{"compound": "MgO (magnesium monoxide)", "system": "V_Mg-Al_Mg complex, charge 0, spin 1/2, about Cs symmetry, nucleus: Mg with 6 O at 2.03 to 2.15 Å, 2.15 Å from the atom with the most spin, mean of 2 alike", "method": "PBEsol on HSE06 geometries", "remark": "HSE06, which gave the structure, may spread the hole too far; its structure isn't quite that of the measured centre", "magnesium-25 quadrupole coupling constant eQV_zz/h [MHz]": 1.59, "net unpaired spin inside the atomic Voronoi polyhedron [electrons]": -0.004}